Simulation summary

## beta-silicon nitride, Al_Si-O_i associate, charge 0, spin 1/2, about C1 symmetry, nucleus: N with 1 O at 1.44 Å, 2 Si at 1.78 to 1.81 Å and 1 Al at 1.99 Å, 1.44 Å from the atom with the most spin
PBEsol on HSE06 geometries results
a_iso(¹⁴N): 1.61 MHz
axial part b of the ¹⁴N hyperfine interaction (A∥ = a_iso + 2b): 3.12 MHz
quadrupolar coupling constant C_Q for nitrogen-14: 5.04 MHz
∫(ρ↑ − ρ↓) dV over the atom's Voronoi cell: 0.049 electrons

## wurtzite aluminum nitride (P63mc, #186), B_Al-V_Al associate, charge -2, spin 1/2, about C1 symmetry, nucleus: N with 4 Al at 1.88 to 1.90 Å, 2.91 Å from the atom with the most spin
PBEsol on HSE06 geometries results
a_iso(¹⁴N): 2.00 MHz
axial part b of the ¹⁴N hyperfine interaction (A∥ = a_iso + 2b): 1.50 MHz
quadrupolar coupling constant C_Q for nitrogen-14: -0.05 MHz
∫(ρ↑ − ρ↓) dV over the atom's Voronoi cell: 0.026 electrons

## Si2N2O (Cmc21), P on Si's site, charge -2, spin 1/2, about C1 symmetry, nucleus: N with 2 Si at 1.72 Å and 1 P at 1.76 Å, 1.76 Å from the atom with the most spin
r2SCAN on HSE06 geometries results
remark: this charge is never the stable one; in a test radical the isotropic part was over 25% off the all-electron value
a_iso(¹⁴N): 4.30 MHz
axial part b of the ¹⁴N hyperfine interaction (A∥ = a_iso + 2b): 2.75 MHz

## low quartz (silicon dioxide), Ga_Si-N_O associate, charge 0, spin 1, about C1 symmetry, nucleus: N with 1 Si at 1.77 Å and 1 Ga at 2.00 Å, part of the defect and with the most spin
PBEsol on HSE06 geometries results
a_iso(¹⁴N): 18.9 MHz
axial part b of the ¹⁴N hyperfine interaction (A∥ = a_iso + 2b): -20.1 MHz
quadrupolar coupling constant C_Q for nitrogen-14: -4.37 MHz
∫(ρ↑ − ρ↓) dV over the atom's Voronoi cell: 1.687 electrons

## BN (F-43m), vacancy of B, charge -1, spin 1, about Cs symmetry, nucleus: N with 3 B at 1.49 to 1.51 Å, 2.76 Å from the atom with the most spin
PBEsol on HSE06 geometries results
remark: not a gapped ground state in this method
a_iso(¹⁴N): 14.0 MHz
axial part b of the ¹⁴N hyperfine interaction (A∥ = a_iso + 2b): 8.60 MHz
quadrupolar coupling constant C_Q for nitrogen-14: -0.56 MHz
∫(ρ↑ − ρ↓) dV over the atom's Voronoi cell: 0.336 electrons

## alpha-aluminium oxide (R-3c, #167), N_i, charge +1, spin 1, about C1 symmetry, nucleus: N with 1 O at 1.26 Å and 2 Al at 1.90 to 2.15 Å, part of the defect and with the most spin
PBEsol on HSE06 geometries results
remark: a lower, rearranged state exists; the ground state is unsure
a_iso(¹⁴N): 13.4 MHz
axial part b of the ¹⁴N hyperfine interaction (A∥ = a_iso + 2b): -15.8 MHz
quadrupolar coupling constant C_Q for nitrogen-14: 2.60 MHz
∫(ρ↑ − ρ↓) dV over the atom's Voronoi cell: 1.050 electrons

## monoclinic ZrO2 (P21/c), interstitial N, charge -2, spin 1/2, about C1 symmetry, nucleus: N with 3 Zr at 2.12 to 2.18 Å and 2 O at 2.20 to 2.42 Å, part of the defect and with the most spin
r2SCAN on HSE06 geometries results
remark: this charge is never the stable one; in a test radical the isotropic part was over 25% off the all-electron value
a_iso(¹⁴N): 42.2 MHz
axial part b of the ¹⁴N hyperfine interaction (A∥ = a_iso + 2b): 34.6 MHz

## wurtzite zinc(II) oxide, N_O-V_Zn associate, charge 0, spin 1/2, about C1 symmetry, nucleus: N with 1 O at 1.37 Å and 2 Zn at 1.99 Å, part of the defect and with the most spin
hybrid DFT (HSE06) results
remark: this charge is never the stable one
a_iso(¹⁴N): 41.6 MHz
axial part b of the ¹⁴N hyperfine interaction (A∥ = a_iso + 2b): 36.2 MHz
quadrupolar coupling constant C_Q for nitrogen-14: -5.68 MHz
asymmetry of the EFG tensor: 0.73
∫(ρ↑ − ρ↓) dV over the atom's Voronoi cell: 0.709 electrons
N_s↑ − N_s↓ in the atom's PAW sphere: 0.023 electrons

## alpha-gallium(III) nitride, Al_Ga-N_i associate, charge +2, spin 1/2, about C1 symmetry, nucleus: N with 1 N at 1.18 Å and 1 Al at 1.91 Å, part of the defect and with the most spin
DD-PBE0 on HSE06 geometries results
a_iso(¹⁴N): 15.9 MHz
axial part b of the ¹⁴N hyperfine interaction (A∥ = a_iso + 2b): 29.5 MHz
quadrupolar coupling constant C_Q for nitrogen-14: 5.24 MHz
∫(ρ↑ − ρ↓) dV over the atom's Voronoi cell: 0.522 electrons

## InGaZnO4 (P2/m), Al on Ga's site next to N on O's site, Ga and Zn ordered in rows, charge +2, spin 1/2, on the O site with 2 Ga and 2 Zn at a mean 1.99 Å, about Cs symmetry, nucleus: N with 1 O at 1.37 Å, 1 Al at 1.85 Å and 2 Zn at 2.11 to 2.12 Å, part of the defect and with the most spin
r2SCAN on HSE06 geometries results
remark: in a test radical the isotropic part was over 25% off the all-electron value
a_iso(¹⁴N): 34.3 MHz
axial part b of the ¹⁴N hyperfine interaction (A∥ = a_iso + 2b): 27.9 MHz

## monoclinic HfO2 (P21/c), N on O's site next to N on O's site, charge -1, spin 1/2, on the O site with 4 Hf at a mean 2.20 Å and the O site with 4 Hf at a mean 2.20 Å, about Ci symmetry, nucleus: N with 4 Hf at 2.11 to 2.25 Å, part of the defect and with the most spin, mean of 2 alike
hybrid DFT (HSE06) results
remark: this charge is never the stable one
a_iso(¹⁴N): 19.0 MHz
axial part b of the ¹⁴N hyperfine interaction (A∥ = a_iso + 2b): 20.6 MHz
quadrupolar coupling constant C_Q for nitrogen-14: 3.69 MHz
asymmetry of the EFG tensor: 0.15
∫(ρ↑ − ρ↓) dV over the atom's Voronoi cell: 0.427 electrons
N_s↑ − N_s↓ in the atom's PAW sphere: 0.012 electrons

## 4H-SiC (P63mc), interstitial C next to interstitial N, 4H polytype, charge 0, spin 1/2, about C1 symmetry, nucleus: N with 1 C at 1.43 Å and 2 Si at 1.65 to 1.72 Å, part of the defect, 2.22 Å from the atom with the most spin
PBEsol on HSE06 geometries results
remark: this charge is never the stable one
a_iso(¹⁴N): -0.19 MHz
axial part b of the ¹⁴N hyperfine interaction (A∥ = a_iso + 2b): -0.46 MHz
∫(ρ↑ − ρ↓) dV over the atom's Voronoi cell: 0.019 electrons